HfZr₅Ga₃ [P6₃/mcm] / r²SCAN / total DOS at the Fermi energy calculated with SOC 0.90 per eV per atom
HfZr₂Pd₂ [P4/mbm] / r²SCAN / unscreened Drude plasma frequency ħω_p 2.62 eV / smallest principal Drude plasma energy ħω_p 2.29 eV / lowest-energy plasmon 11.83 eV / plasmonic quality factor −ε1/ε2 at 633 nm 0.34 / solar-weighted absorptance of an optically thick sample 39 % / visible transmittance T_vis at a film thickness of 10 nm 26 %
β-CeZnPO / r2SCAN shifted to the HSE06 gap / no(589 nm) 3.74 / index of refraction for c-polarized light (589 nm) 3.23
RhCu2Zn5 [I4/mmm] / r²SCAN / mean atoms-in-molecules (AIM) basin volume for Rh 17.4 Å3 / mean atoms-in-molecules (AIM) basin volume for Cu 12.7 Å3 / mean atoms-in-molecules (AIM) basin volume for Zn 12.2 Å3
Zn2InGa2 [I4/mmm] / r²SCAN / ΔEf 0.05 eV/atom
CaPd₁₂B₄ [Im3̄] / r²SCAN / color coordinate L* 79 / CIELAB a* -1 / yellowness (b*) 15 / CIELAB chroma C* 15
Rh₂CrGe [I4/mmm] / r²SCAN / color coordinate L* 83 / CIELAB a* -3 / yellowness (b*) 2 / CIELAB chroma C* 4
MgV₄Sb₂(PO₄)₆ [C2] / r2SCAN+U / mean atoms-in-molecules (AIM) basin volume for Mg 5.1 Å3 / mean atoms-in-molecules (AIM) basin volume for V 9.4 Å3 / mean atoms-in-molecules (AIM) basin volume for Sb 19.6 Å3 / mean atoms-in-molecules (AIM) basin volume for P 2.9 Å3 / mean atoms-in-molecules (AIM) basin volume for O 15.6 Å3
Ca₂La₂RhPt₂ [C2/m] / r²SCAN / mean atomic volume 27.9 Å³ per atom
C₁₈H₁₂N₂O₂Pt [P2₁/c] / r2SCAN+rVV10 / number of electrons in occupied 2p states per C atom 2.6 / centre of gravity of the occupied C 2p states with respect to the top of the valence band -5.68 eV / number of electrons in occupied 2p states per O atom 4.7 / centre of gravity of the occupied O 2p states with respect to the top of the valence band -4.84 eV
BaPd₄O₈ [R3̄m] / r²SCAN / mean atomic volume 16.3 Å³ per atom
KPbPS₄ [Pnma] / r2SCAN+rVV10 / number of electrons in occupied 3p states per S atom 4.7 / centre of gravity of the occupied S 3p states with respect to the top of the valence band -2.01 eV
RbNpO₄ [P2₁/c] / r²SCAN / energy above the convex hull 26 meV per atom / crystal binding energy relative to isolated atoms 5.36 eV/atom / mass density 6.14 g/cm³ / heat of formation with spin-orbit effects included -2.662 eV/atom
KRaAsS₄ [P2₁/m] / r2SCAN+rVV10 / number of electrons in occupied 3p states per K atom 6.0 / centre of gravity of the occupied K 3p states with respect to the top of the valence band -12.89 eV / number of electrons in occupied 4s states per As atom 1.4 / centre of gravity of the occupied As 4s states with respect to the top of the valence band -12.81 eV / number of electrons in occupied 4p states per As atom 2.8 / number of electrons in occupied 3p states per S atom 4.8
C₃H₈NaO₆P [P2₁/c] / r2SCAN+rVV10 / mean atoms-in-molecules (AIM) basin volume for Na 8.1 Å3 / mean atoms-in-molecules (AIM) basin volume for H 4.4 Å3 / mean atoms-in-molecules (AIM) basin volume for C 7.3 Å3 / mean atoms-in-molecules (AIM) basin volume for P 4.6 Å3 / mean atoms-in-molecules (AIM) basin volume for O 16.9 Å3
CrTe₅ [P2/m] / r2SCAN+rVV10 / log-log slope of magnetic moment versus volume 0.54 / bulk modulus (K) 38.1 GPa
HgIn₄I₂Br₂ [C2/m] / r2SCAN+rVV10 / mean atoms-in-molecules (AIM) basin volume for Hg 33.8 Å3 / mean atoms-in-molecules (AIM) basin volume for In 26.8 Å3 / mean atoms-in-molecules (AIM) basin volume for I 44.0 Å3 / mean atoms-in-molecules (AIM) basin volume for Br 37.0 Å3
Pa2NiBi4 [P-4m2] / r2SCAN+rVV10 / net spin moment 0.00 Bohr magnetons per atom
Ta₅Zn [P4/mmm] / r²SCAN / mean atoms-in-molecules (AIM) basin volume for Ta 17.7 Å3 / mean atoms-in-molecules (AIM) basin volume for Zn 15.4 Å3
Mn7GeN2 [P4/mmm] / r²SCAN / DOS at EF 0.50 per eV per atom
CuAgAuGa [F4̄3m] / r²SCAN / DOS at EF 0.26 per eV per atom
Sc5Se6 [C2/m] / r²SCAN / bulk modulus 72 GPa
MgCoF₅ [P2₁/c] / r2SCAN+U / me*[010] 34 m₀
LaPd₂GaGe [P4/nmm] / r²SCAN / mean atomic volume 19.5 Å³ per atom
cubic Laves phase TbMn₂ / r²SCAN / color coordinate L* 76 / CIELAB a* 4 / yellowness (b*) 1 / CIELAB chroma C* 4
BaSrCuGe₂Si [Fmmm] / r²SCAN / bare plasma frequency ωpl 1.17 eV / RMS Fermi velocity 2.99 ×10⁵ m/s / ρ0 × λ 115 ×10⁻¹⁶ Ω m² / minimum plasma frequency 0.98 eV / plasma frequency along the direction where it is highest 1.42 eV / resistivity × MFP along the best axis 83.5 ×10⁻¹⁶ Ω m²
CaNi2Si3 [C2/m] / r²SCAN / interband part of Im ε(ω) at a photon energy of 3 eV 12 / interband part of Im ε(ω) at a photon energy of 5 eV 9.2
Pd₇GaP₂Te₂ [I4/mmm] / r²SCAN / total DOS at the Fermi energy calculated with SOC 0.26 per eV per atom
barium nickel tungstate [Fm3̄m] / r2SCAN+U / m*_DOS (electrons) 4.4 m₀ / effective density of states in the conduction band at 300 K 2.3e+20 per cm³ / separation between the lowest conduction band and the next one of the same spin 0.16 eV / effective mass of holes 2.8 m₀ / hole density-of-states effective mass 9.6 m₀ / effective density of states in the valence band at 300 K 7.5e+20 per cm³
NiOTe [P4/nmm] / r²SCAN / nearest-neighbour Ni–O distance 2.02 Å / nearest-neighbour Ni–Te distance 2.60 Å
SrZn₂Ge₂ [I4/mmm] / r²SCAN / mean atomic volume 20.3 Å³ per atom
TlNb₂PS₁₀ [Pc] / r2SCAN+rVV10 / me*[010] 1.1 m₀ / effective electron mass along c* 2.8 m₀ / electron effective mass me* along the a direction 7.1 m₀